DFT results

[r²SCAN] CHfV3 [Pnma, #62]: surface energy γ of the lowest-energy face in its most stable termination at the carbon-rich limit = 2.37 J/m2, C-rich-limit work function ϕ of the energetically favoured termination of the easiest-to-form face = 3.66 eV
[r²SCAN] C5Ti4W [R-3m, #166]: surface energy γ of the lowest-energy face in its most stable termination at the carbon-rich limit = 1.62 J/m2, C-rich-limit work function ϕ of the energetically favoured termination of the easiest-to-form face = 4.07 eV
[r²SCAN] C4SiV6 [Cmcm, #63]: surface energy γ of the lowest-energy face in its most stable termination at the carbon-rich limit = 2.34 J/m2, C-rich-limit work function ϕ of the energetically favoured termination of the easiest-to-form face = 4.80 eV
[r²SCAN] Mo5Ge3C [P63/mcm]: surface energy γ of the lowest-energy face in its most stable termination at the carbon-rich limit = 1.24 J/m2, C-rich-limit work function ϕ of the energetically favoured termination of the easiest-to-form face = 4.54 eV
[r²SCAN] C3Cr2Ti2 [C2/m, #12]: surface energy γ of the lowest-energy face in its most stable termination at the carbon-rich limit = 2.26 J/m2, C-rich-limit work function ϕ of the energetically favoured termination of the easiest-to-form face = 4.28 eV